Within B2GP-PLYP-D3(BJ)//ωB97X-D3(BJ), the gas-phase dissociative ionization e⁻ + TaO(OMe)2 → Ta(OMe)2 + O⁺ + 2 e⁻ (remark: not checked against measurements; a ground state's spin is unsure) is found to have a thermochemical threshold energy at 0 K of 21.44 eV. Within CCSD(T)//ωB97X-D3(BJ), the gas-phase dissociative ionization e⁻ + MoClBr2 → MoClBr + Br⁺ + 2 e⁻ (remark: not checked against measurements) is found to have a thermochemical threshold energy at 0 K of 14.97 eV.